Simulation summary

At the PET-MAD-S 1.6 (machine-learned potential) level, TiWTa2C4 (I-4m2) shows a minimum optical phonon frequency ω_min at the Γ point (imaginary modes negative) of 57.68 cm⁻¹.